Calculated properties

W<sub>6</sub>PtCo in Pm-3, no. 200; PBEsol; formation energy: 0.1 eV/atom